perovskite CaTiO3 with 1 Ga for Ti and 1 Ta for Ti in 8 formula units, lowest arrangement found, stress-free, space group P1, pseudocubic axes a ≤ b ≤ c by PBEsol on r2SCAN+rVV10 geometries (remark: not checked against measurements) -> mean Z*_aa(Ta) 7.73 e, average Z*_bb(Ta) 6.37 e, average Born effective charge of Ta along the c axis 7.67 e, mean Z*_aa(Ga) 4.23 e, average Z*_bb(Ga) 4.02 e, average Born effective charge of Ga along the c axis 4.26 e